{"compound": "VO(AsO₄)", "space_group": "No. 62", "system": "(100) surface", "method": "r2SCAN", "γ_surf [J m-2]": 0.6}
{"compound": "ScRhIr₅SnB", "space_group": "No. 44", "system": "(010) surface", "method": "r2SCAN", "γ_surf [J m-2]": 2.4}
{"compound": "KNaTc₂O₆", "space_group": "No. 123", "system": "(100) surface", "method": "r2SCAN", "γ_surf [J m-2]": 0.9}
{"compound": "Zr2Nb6Fe11", "space_group": "P-6m2", "system": "(10-14) surface", "method": "r2SCAN", "γ_surf [J m-2]": 2.6}
{"compound": "Nb6NiCu", "space_group": "Pm-3", "system": "(211) surface", "method": "r2SCAN", "γ_surf [J m-2]": 2.3}
{"compound": "Mn₂Co₂Al₃", "space_group": "No. 139", "system": "(107) surface", "method": "r2SCAN", "γ_surf [J m-2]": 1.9}
{"compound": "ZrSe2S", "space_group": "P21/m", "system": "(001) surface", "method": "r2SCAN+rVV10", "γ_surf [J m-2]": 0.2}
{"compound": "WSi₂B₂", "space_group": "No. 41", "system": "(111) surface", "method": "r2SCAN", "remark": "may be polar", "γ_surf [J m-2]": 2.1}
{"compound": "Li₆LaAs₃", "space_group": "No. 157", "system": "(2-1-11) surface", "method": "r2SCAN", "γ_surf [J m-2]": 0.5}
{"compound": "S", "space_group": "No. 152", "system": "(21-30) surface", "method": "r2SCAN+D4", "remark": "perhaps lowered by a distortion", "γ_surf [J m-2]": 0.1}
{"compound": "BaTi2Sb2", "space_group": "I4/mmm", "system": "(103) surface", "method": "r2SCAN", "γ_surf [J m-2]": 0.7}
{"compound": "Ba₄FeNbO₈", "space_group": "No. 14", "system": "(10-2) surface", "method": "r2SCAN+U", "γ_surf [J m-2]": 0.8}